DFT results

## cubic niobium aluminum carbide (Nb3Al2C) (P4_132), r²SCAN geometry
r2SCAN + SOC + Boltzmann transport with a constant relaxation time results
remark: the same calculation in r2SCAN missed its lab check on Hall coefficients for a constant mean free path
ordinary R_H (295 K, B → 0): -7.94 ×10⁻¹⁰ m³/C

## D019 Mg0.75Cd0.25, r²SCAN geometry
PBEsol + Boltzmann transport with a constant relaxation time results
remark: the same calculation in r2SCAN missed its lab check on Hall coefficients for a constant mean free path
weak-field ordinary Hall coefficient at 295 K with the magnetic field along the a axis: 1.89 ×10⁻¹⁰ m³/C
ordinary part of the weak-field Hall coefficient at 295 K for H//c (R_H < 0 if electron-like): 1.81 ×10⁻¹⁰ m³/C
orientationally averaged weak-field ordinary Hall coefficient at 295 K: 1.86 ×10⁻¹⁰ m³/C

## hexagonal osmium boride (Os2B3) (P6_3/mmc), r²SCAN geometry
LAK + Boltzmann transport with a constant mean free path results
remark: the same calculation in r2SCAN missed its lab check
weak-field ordinary Hall coefficient at 295 K with the magnetic field along the a axis: 5.71 ×10⁻¹⁰ m³/C
ordinary part of the weak-field Hall coefficient at 295 K for H//c (R_H < 0 if electron-like): -1.95 ×10⁻¹⁰ m³/C
orientationally averaged weak-field ordinary Hall coefficient at 295 K: 3.16 ×10⁻¹⁰ m³/C

## cubic PtSbSe (P2_13), r²SCAN geometry
LAK + Boltzmann transport with a constant relaxation time results
remark: the same calculation in r2SCAN missed its lab check on Hall coefficients for a constant mean free path; the mean Hall coefficient's sign depends on the scattering that is assumed
ordinary R_H (295 K, B → 0): -7.31 ×10⁻¹⁰ m³/C

## hexagonal lithium zinc silicide (Li2ZnSi) (P6_3/mmc), r²SCAN geometry
r2SCAN + Boltzmann transport with a constant relaxation time results
remark: this method missed its lab check on Hall coefficients for a constant mean free path; so anisotropic that a polycrystal's value can lie far from the mean
weak-field ordinary Hall coefficient at 295 K with the magnetic field along the a axis: -24.5 ×10⁻¹⁰ m³/C
ordinary part of the weak-field Hall coefficient at 295 K for H//c (R_H < 0 if electron-like): 14.0 ×10⁻¹⁰ m³/C
orientationally averaged weak-field ordinary Hall coefficient at 295 K: -11.7 ×10⁻¹⁰ m³/C

## monoclinic Rh-Ga compound Rh2Ga9 (P2_1/c), relaxed using the r2SCAN functional, b the shortest axis and c the longest
r2SCAN + Boltzmann transport with a constant relaxation time results
remark: this method missed its lab check on Hall coefficients for a constant mean free path
orientationally averaged weak-field ordinary Hall coefficient at 295 K: 2.31 ×10⁻¹⁰ m³/C

## monoclinic calcium palladium silicide (Ca4Pd4Si3) (C2/c), relaxed using the r2SCAN functional, b the shortest axis and a the longest
r2SCAN + Boltzmann transport with a constant relaxation time results
remark: this method missed its lab check on Hall coefficients for a constant mean free path
orientationally averaged weak-field ordinary Hall coefficient at 295 K: 3.55 ×10⁻¹⁰ m³/C

## monoclinic rhodium telluride (Rh3Te4) (C2/m), relaxed using the r2SCAN functional, b the shortest axis and a the longest
HSE06 + Boltzmann transport with a constant relaxation time results
remark: the same calculation in r2SCAN missed its lab check on Hall coefficients for a constant mean free path; a component's sign depends on the scattering that is assumed
orientationally averaged weak-field ordinary Hall coefficient at 295 K: 1.87 ×10⁻¹⁰ m³/C

## orthorhombic niobium cobalt silicide (NbCoSi) (Pnma), relaxed using the r2SCAN functional, b the shortest axis and c the longest
HSE06 + Boltzmann transport with a constant relaxation time results
remark: the same calculation in r2SCAN missed its lab check on Hall coefficients for a constant mean free path; the mean Hall coefficient's sign depends on the scattering that is assumed
weak-field ordinary Hall coefficient at 295 K with the magnetic field along the a axis: -17.1 ×10⁻¹⁰ m³/C
ordinary R_H at 295 K (H ∥ b, low-field limit, negative if electron-like): 1.63 ×10⁻¹⁰ m³/C
ordinary part of the weak-field Hall coefficient at 295 K for H//c (R_H < 0 if electron-like): -4.65 ×10⁻¹⁰ m³/C
orientationally averaged weak-field ordinary Hall coefficient at 295 K: -6.72 ×10⁻¹⁰ m³/C

## hexagonal yttrium gold germanide (YAuGe) (P6_3mc), r²SCAN geometry
LAK + Boltzmann transport with a constant mean free path results
remark: the same calculation in r2SCAN missed its lab check; the mean Hall coefficient's sign depends on the scattering that is assumed; so anisotropic that a polycrystal's value can lie far from the mean
weak-field ordinary Hall coefficient at 295 K with the magnetic field along the a axis: -31.4 ×10⁻¹⁰ m³/C
ordinary part of the weak-field Hall coefficient at 295 K for H//c (R_H < 0 if electron-like): 10.3 ×10⁻¹⁰ m³/C
orientationally averaged weak-field ordinary Hall coefficient at 295 K: -17.5 ×10⁻¹⁰ m³/C

## Na2HgPb (Cmcm), r2SCAN structure, axes c < b < a
HSE06 + Boltzmann transport with a constant relaxation time results
remark: the same calculation in r2SCAN missed its lab check on Hall coefficients for a constant mean free path; a component's sign depends on the scattering that is assumed; so anisotropic that a polycrystal's value can lie far from the mean
weak-field ordinary Hall coefficient at 295 K with the magnetic field along the a axis: -16.2 ×10⁻¹⁰ m³/C
ordinary R_H at 295 K (H ∥ b, low-field limit, negative if electron-like): 60.5 ×10⁻¹⁰ m³/C
ordinary part of the weak-field Hall coefficient at 295 K for H//c (R_H < 0 if electron-like): 42.0 ×10⁻¹⁰ m³/C
orientationally averaged weak-field ordinary Hall coefficient at 295 K: 28.8 ×10⁻¹⁰ m³/C

## hexagonal indium tantalum sulfide (InTaS2) (P-6m2), r²SCAN geometry
r2SCAN + SOC + Boltzmann transport with a constant relaxation time results
remark: the same calculation in r2SCAN missed its lab check on Hall coefficients for a constant mean free path; a component's sign depends on the scattering that is assumed; so anisotropic that a polycrystal's value can lie far from the mean
weak-field ordinary Hall coefficient at 295 K with the magnetic field along the a axis: 3.49 ×10⁻¹⁰ m³/C
ordinary part of the weak-field Hall coefficient at 295 K for H//c (R_H < 0 if electron-like): -0.255 ×10⁻¹⁰ m³/C
orientationally averaged weak-field ordinary Hall coefficient at 295 K: 2.24 ×10⁻¹⁰ m³/C

## orthorhombic hafnium aluminum nitride (Hf3AlN) (Cmcm), DFT-r2SCAN optimised structure, a_0 < c_0 < b_0
LAK + Boltzmann transport with a constant relaxation time results
remark: the same calculation in r2SCAN missed its lab check on Hall coefficients for a constant mean free path; so anisotropic that a polycrystal's value can lie far from the mean
weak-field ordinary Hall coefficient at 295 K with the magnetic field along the a axis: 16.9 ×10⁻¹⁰ m³/C
ordinary R_H at 295 K (H ∥ b, low-field limit, negative if electron-like): 0.594 ×10⁻¹⁰ m³/C
ordinary part of the weak-field Hall coefficient at 295 K for H//c (R_H < 0 if electron-like): -1.99 ×10⁻¹⁰ m³/C
orientationally averaged weak-field ordinary Hall coefficient at 295 K: 5.17 ×10⁻¹⁰ m³/C

## hexagonal zirconium antimonide (Zr5Sb4) (P6_3/mcm), r²SCAN geometry
LAK + Boltzmann transport with a constant relaxation time results
remark: the same calculation in r2SCAN missed its lab check on Hall coefficients for a constant mean free path; the mean Hall coefficient's sign depends on the scattering that is assumed; so anisotropic that a polycrystal's value can lie far from the mean
weak-field ordinary Hall coefficient at 295 K with the magnetic field along the a axis: -9.59 ×10⁻¹⁰ m³/C
ordinary part of the weak-field Hall coefficient at 295 K for H//c (R_H < 0 if electron-like): 6.88 ×10⁻¹⁰ m³/C
orientationally averaged weak-field ordinary Hall coefficient at 295 K: -4.10 ×10⁻¹⁰ m³/C

## BiRe2O6 (C2/c), r2SCAN structure, axes b < c < a
PBEsol + Boltzmann transport with a constant mean free path results
remark: the same calculation in r2SCAN missed its lab check; so anisotropic that a polycrystal's value can lie far from the mean
orientationally averaged weak-field ordinary Hall coefficient at 295 K: -6.52 ×10⁻¹⁰ m³/C

## orthorhombic La-Ni-In compound LaNiIn4 (Cmcm), DFT-r2SCAN optimised structure, a_0 < c_0 < b_0
LAK + Boltzmann transport with a constant mean free path results
remark: the same calculation in r2SCAN missed its lab check; a component's sign depends on the scattering that is assumed
weak-field ordinary Hall coefficient at 295 K with the magnetic field along the a axis: -0.417 ×10⁻¹⁰ m³/C
ordinary R_H at 295 K (H ∥ b, low-field limit, negative if electron-like): 3.50 ×10⁻¹⁰ m³/C
ordinary part of the weak-field Hall coefficient at 295 K for H//c (R_H < 0 if electron-like): 4.81 ×10⁻¹⁰ m³/C
orientationally averaged weak-field ordinary Hall coefficient at 295 K: 2.63 ×10⁻¹⁰ m³/C

## cubic Li-Ag-In compound Li2AgIn (F-43m), r²SCAN geometry
HSE06 + Boltzmann transport with a constant relaxation time results
remark: the same calculation in r2SCAN missed its lab check on Hall coefficients for a constant mean free path
ordinary R_H (295 K, B → 0): 0.986 ×10⁻¹⁰ m³/C

## Ni2CuSn (Fm-3m), r2SCAN structure
r2SCAN + SOC + Boltzmann transport with a constant relaxation time results
remark: the same calculation in r2SCAN missed its lab check on Hall coefficients for a constant mean free path; the lattice has imaginary phonons at 295 K in one or more functionals
ordinary R_H (295 K, B → 0): 0.279 ×10⁻¹⁰ m³/C

## cubic lanthanum hexaboride (Pm-3m), r²SCAN geometry
HSE06 + Boltzmann transport with a constant mean free path results
remark: the same calculation in r2SCAN missed its lab check
ordinary R_H (295 K, B → 0): -4.33 ×10⁻¹⁰ m³/C

## cubic Zr-Os compound ZrOs (Pm-3m), r²SCAN geometry
HSE06 + Boltzmann transport with a constant mean free path results
remark: the same calculation in r2SCAN missed its lab check
ordinary R_H (295 K, B → 0): 4.26 ×10⁻¹⁰ m³/C

## cubic Rh-Be compound RhBe (Pm-3m), r²SCAN geometry
r2SCAN + SOC + Boltzmann transport with a constant mean free path results
remark: the same calculation in r2SCAN missed its lab check
ordinary R_H (295 K, B → 0): 1.40 ×10⁻¹⁰ m³/C

## cubic potassium hexaboride (Pm-3m), r²SCAN geometry
r2SCAN + Boltzmann transport with a constant relaxation time results
remark: this method missed its lab check on Hall coefficients for a constant mean free path
ordinary R_H (295 K, B → 0): 3.13 ×10⁻¹⁰ m³/C

## rhombohedral Sr-Ag compound Sr3Ag2 (R-3), r²SCAN geometry
r2SCAN + SOC + Boltzmann transport with a constant mean free path results
remark: the same calculation in r2SCAN missed its lab check
weak-field ordinary Hall coefficient at 295 K with the magnetic field along the a axis: -0.927 ×10⁻¹⁰ m³/C
ordinary part of the weak-field Hall coefficient at 295 K for H//c (R_H < 0 if electron-like): 0.085 ×10⁻¹⁰ m³/C
orientationally averaged weak-field ordinary Hall coefficient at 295 K: -0.589 ×10⁻¹⁰ m³/C

## hexagonal Lu-Sn compound Lu5Sn3 (P6_3/mcm), r²SCAN geometry
PBEsol + Boltzmann transport with a constant relaxation time results
remark: the same calculation in r2SCAN missed its lab check on Hall coefficients for a constant mean free path; may not be converged
weak-field ordinary Hall coefficient at 295 K with the magnetic field along the a axis: -22.6 ×10⁻¹⁰ m³/C
ordinary part of the weak-field Hall coefficient at 295 K for H//c (R_H < 0 if electron-like): -17.6 ×10⁻¹⁰ m³/C
orientationally averaged weak-field ordinary Hall coefficient at 295 K: -20.9 ×10⁻¹⁰ m³/C